Compound & Space group & Functional & Result \\
\hline
SrRhGe$_{2}$ & Cmcm & r²SCAN & r2SCAN superconducting gap anisotropy on the Fermi surface 36 %; clean-limit coherence length (r2SCAN) 149 nm; intrinsic London penetration depth calculated with r²SCAN 57 nm; twice the first moment of the Eliashberg function α²F(ω) 133 meV²; Allen-Dynes logarithmic average frequency ω$_{ln}$ calculated with the r2SCAN functional 10.7 meV \\
PrIr3B2 & P6/mmm & r²SCAN & r2SCAN superconducting gap anisotropy on the Fermi surface 139 %; clean-limit coherence length (r2SCAN) 92 nm; intrinsic London penetration depth calculated with r²SCAN 62 nm; twice the first moment of the Eliashberg function α²F(ω) in r2SCAN 300 meV²; Allen-Dynes logarithmic average frequency ω$_{ln}$ calculated with the r2SCAN functional 10.7 meV \\
Zr$_{4}$MoC$_{4}$ & I4/m & r²SCAN & r2SCAN superconducting gap anisotropy on the Fermi surface 78 %; clean-limit coherence length (r2SCAN) 250 nm; intrinsic London penetration depth calculated with r²SCAN 62 nm; twice the first moment of the Eliashberg function α²F(ω) in r2SCAN 854 meV²; Allen-Dynes logarithmic average frequency ω$_{ln}$ calculated with the r2SCAN functional 30.9 meV \\
MgPd$_{2}$Sb & Fm$\bar{3}$m & r²SCAN & r2SCAN superconducting gap anisotropy on the Fermi surface 73 %; clean-limit coherence length (r2SCAN) 242 nm; intrinsic London penetration depth calculated with r²SCAN 45 nm; twice the first moment of the Eliashberg function α²F(ω) in r2SCAN 68 meV²; Allen-Dynes logarithmic average frequency ω$_{ln}$ calculated with the r2SCAN functional 6.4 meV; thermodynamic critical field H$_{c}$ at 0 K 23 mT \\
PmZn$_{3}$ & P6$_{3}$/mmc & r²SCAN & r2SCAN superconducting gap anisotropy on the Fermi surface 28 %; clean-limit coherence length (r2SCAN) 160 nm; London magnetic penetration depth of the defect-free crystal 62 nm; twice the first moment of the Eliashberg function α²F(ω) in r2SCAN 92 meV²; Allen-Dynes logarithmic average frequency ω$_{ln}$ calculated with the r2SCAN functional 7.5 meV \\
krutaite (CuSe$_{2}$) & - & r²SCAN & r2SCAN superconducting gap anisotropy on the Fermi surface 28 %; coherence length ξ of the defect-free superconductor 178 nm; intrinsic London penetration depth calculated with r²SCAN 66 nm; twice the first moment of the Eliashberg function α²F(ω) in r2SCAN 120 meV²; Allen-Dynes logarithmic average frequency ω$_{ln}$ calculated with the r2SCAN functional 11.4 meV \\
SmZn2 & Imma & r²SCAN & r2SCAN superconducting gap anisotropy on the Fermi surface 32 %; clean-limit coherence length (r2SCAN) 104 nm; intrinsic London penetration depth calculated with r²SCAN 66 nm; twice the first moment of the Eliashberg function α²F(ω) in r2SCAN 108 meV²; Allen-Dynes logarithmic average frequency ω$_{ln}$ calculated with the r2SCAN functional 10.4 meV \\
Y$_{2}$Ir$_{3}$Si & R$\bar{3}$m & r²SCAN & r2SCAN superconducting gap anisotropy on the Fermi surface 44 %; clean-limit coherence length (r2SCAN) 158 nm; intrinsic London penetration depth calculated with r²SCAN 56 nm; twice the first moment of the Eliashberg function α²F(ω) in r2SCAN 183 meV²; Allen-Dynes logarithmic average frequency ω$_{ln}$ calculated with the r2SCAN functional 13.7 meV \\